Q: What does rSCAN give for the ferroelectric orthorhombic hafnium(IV) oxide(100) surface (slab thickness = 10.4 Å)?
A: The electron affinity χ is 2.84 eV.
In experiments on HfO2 (phase not stated), the electron affinity is 2.7 eV.

Q: What does DFT (r2SCAN) give for the C16 Zr₂Fe(101) surface (slab thickness = 4.2 Å)?
A: The work function is 3.63 eV.